compound; symmetry; system; functional; remark; electron affinity χ [eV]
Pt2SSe3; Pm; sheet, 1 layer; r2SCAN+D3(BJ); doubtful; 4.6
CdPb₃SSe₃; Imm2; nanosheet, 2 layers thick; HSE06; doubtful; 3.4
calcium metaplumbate (100) surface; Pnma; 5.9 Å thick layer; HSE06; -; 4.3
InCdAsS (11-20) surface; R3m; 8.5 Å thick layer; r2SCAN+SOC; -; 4.0
WAl₂O₆ (11-20) surface; P-31m; 4.8 Å thick layer; r2SCAN; -; 4.4
W₃S₄Te₂; Cm; nanosheet, thickness 1 layer; HSE06+D3(BJ); doubtful; 3.0
Ca₂MgSbBi (100) surface; Cmc2₁; 9.4 Å thick layer; TASK; -; 2.0
MnYCsBr₆ (11-20) surface; P312; 10.5 Å thick layer; HISS; -; 2.4
Li₂TeI₆; -; point defect Se_Te in a sheet, 1/7 substitution; r2SCAN; -; 4.5
PbCa₃H₂ (110) surface; Cmcm; 13.9 Å thick layer; r2SCAN; -; 2.7
calcium nitride hydride (11-20) surface; R-3m; 7.1 Å thick layer; PBEsol; -; 1.5
PtTeSe₄; -; nanosheet; r2SCAN; -; 4.6